Compound; Symmetry; Case; Method; Remark; Result
CdH2F4; Fddd; -; GGA-PBEsol; -; 50th-percentile optical transition energy 13.41 eV
NiCdF6 (nickel cadmium fluoride); R-3; Zn-on-Cd substitution (Zn_Cd), substituted fraction x = 1/4; vdW-DF2; -; 50th-percentile optical transition energy 2.970 eV
K2Al2Se3S; P1; -; HSE06+BSE; -; 50th-percentile optical transition energy 6.232 eV
MgAs4 (magnesium arsenide); P21/c; -; evGW0@r2SCAN; -; 50th-percentile optical transition energy 4.363 eV
SSeSn; Pmc21; -; r2SCAN+D3(BJ); -; 50th-percentile optical transition energy 5.185 eV
ScNbO4 (scandium niobium oxide); I41/a; -; GGA-PBEsol; -; "50th-percentile optical transition energy 7.098 eV; harmonic mean of the directional hole effective masses 1.717 m_0"
Ge4SeTe3; Pm; -; HSE; doubtful; 50th-percentile optical transition energy 1.713 eV
Zn6Te5Se; I222; -; HSE; -; 50th-percentile optical transition energy 4.397 eV
CuNO3; R-3c; Ag-on-Cu substitution (Ag_Cu), substituted fraction x = 1/8; MS1; -; 50th-percentile optical transition energy 1.502 eV
ZnSe (zinc selenide); C222; -; HSE12; -; 50th-percentile optical transition energy 5.924 eV
RbC3O3; C2/m; -; GGA-PBEsol; -; 50th-percentile optical transition energy 1.629 eV
Ge6SiSn; I-4; -; r²SCAN; -; 50th-percentile optical transition energy 3.193 eV
GeMgP2; Fdd2; -; TASK; -; 50th-percentile optical transition energy 5.519 eV
tetragonal SiS2; I-42d; W substituting for Si, 1 in 8; GGA-PBEsol; -; 50th-percentile optical transition energy 5.248 eV
FH3Mg8N4; R-3m; -; GGA-PBEsol; -; 50th-percentile optical transition energy 5.625 eV
Ga2Al3P5 (gallium aluminum phosphide); Cm; -; HSE; -; 50th-percentile optical transition energy 5.533 eV
Li4ZnN2 (lithium zinc nitride); C2/m; -; GGA-PBEsol; -; 50th-percentile optical transition energy 4.819 eV
KAu2AsSe4; I222; -; HSE; -; 50th-percentile optical transition energy 5.111 eV
As4CoRh3S4; R3; -; DSH; -; 50th-percentile optical transition energy 4.049 eV
Rb2CdZnF6; Fm-3m; -; GGA-PBEsol; -; 50th-percentile optical transition energy 13.50 eV
Mg2ZrTiO6 (magnesium zirconium titanium oxide); R3; -; HSE06+BSE; -; 50th-percentile optical transition energy 7.918 eV
Mg2SSe4TeZn4; Cm; -; PBE0; -; 50th-percentile optical transition energy 7.212 eV
RhAsS; P213; -; DSH; -; 50th-percentile optical transition energy 3.904 eV
Ca2PbS6SrZn2; Amm2; -; HSE; -; 50th-percentile optical transition energy 6.435 eV
FrLi2AgS2 (francium lithium silver sulfide); C2/m; -; HSE06+BSE; -; 50th-percentile optical transition energy 5.229 eV
GaAl3P4 (gallium aluminum phosphide); Pmm2; neutral Al on the Ga site (Al_Ga), -0.75% equibiaxial strain in (100) ∥ cubic {110}, supercell size: 32 atoms; EV93; -; 50th-percentile optical transition energy 5.035 eV
AlAsIn2PSb; Pm; -; TPSSh; -; 50th-percentile optical transition energy 4.286 eV
rhombohedral AlBiO3; R3c; -; r²SCAN; -; 50th-percentile optical transition energy 6.923 eV
MgSnGeO3; Cm; -; r2SCANh; -; 50th-percentile optical transition energy 6.212 eV
Hg2S2Se3Te5Zn8; C2; -; HSE; -; 50th-percentile optical transition energy 5.489 eV
Fe-Os-In compound FeOs3In12; Amm2; -; HSE; -; 50th-percentile optical transition energy 3.482 eV
BeO; P42/mnm; -; B3PW91; -; 50th-percentile optical transition energy 16.67 eV